[HSE06 hybrid DFT] wurtzite aluminum nitride, Sc at the Al position paired with Li at the Al position (ScAl–LiAl), charge 0, spin 1, about Cs symmetry, nucleus: Al with 4 N at 1.87 to 1.91 Å, 1.91 Å from the atom with the most spin, mean of 2 alike (remark: the isotropic part lacks core polarization): principal ²⁷Al hyperfine value (smallest in size) = -9.58 MHz, principal ²⁷Al hyperfine value (middle in size) = -12.1 MHz, principal ²⁷Al hyperfine value (largest in size) = -12.4 MHz
[HSE06 hybrid DFT] α-Al2O3 (R-3c), Hg on Al's site, charge +1, spin 1, about C3 symmetry, nucleus: Al with 6 O at 1.84 to 1.98 Å, 3.27 Å from the atom with the most spin, mean of 3 alike (remark: the isotropic part lacks core polarization): principal ²⁷Al hyperfine value (smallest in size) = -2.72 MHz, principal ²⁷Al hyperfine value (middle in size) = -3.61 MHz, principal ²⁷Al hyperfine value (largest in size) = -3.90 MHz